When the band of the symmetric Si-O stretch of O bonded to two Si (mixed with the skeletal bend at Si bonded to C, Cl and two O; the higher in wavenumber of 2 such; 3 modes per cell) at the reacting site after the step O-H* + O-Si(nPr)Cl2* → (O)2Si(nPr)Cl* + HCl (earlier: Si(nPr)Cl3 binds at O-H and loses Cl as HCl) on amorphous SiO2 slab bearing 4.1 OH per square nanometer of surface (in-plane cell area of 1.5 nm²) is calculated with rev-vdW-DF2 (remark: such values missed their lab check in r2SCAN+rVV10; one small patch, and a learned potential made the glass; the product may have lower forms; less sure, as it couples to atoms that were held), the intensity-weighted band center in the harmonic approximation is 777 cm-1.

When the band of the antisymmetric Hf-O stretch of O bonded to three Hf (mixed with the skeletal bend at Hf bonded to seven O; one mode per cell) at the reacting site before the step HfCl3* → HfCl2* + Cl* (earlier: HfCl4 dissociates at its bond to Cl) on adsorbate-free monoclinic HfO2(-111) (in-plane cell area of 1.3 nm²) is calculated with PBEsol, the average interatomic distance in the bonds that stretch is 1.953 Å.